First-principles data

Calculations on hexagonal BN(0001) with a matlockite-type PbBrF(001) overlayer with r2SCAN+rVV10 yield a work of separation of 0.25 J/m², a shortest distance across of 3.45 Å and an interface dipole of 0.20 eV.